Q: What does LAK on r²SCAN geometries give for an O atom (bonded to 1 In, 1 Ga and 1 Zn at 1.83 to 2.12 Å) in low-density non-crystalline InGaZnO4 (mass density 4.75 g/cm³) (defect-free quenched configuration #1) (remark: such values missed their lab check; a learned potential made the glass; the sign means little, as η is near 1)?
A: The ¹⁷O C_Q is -4.81 MHz.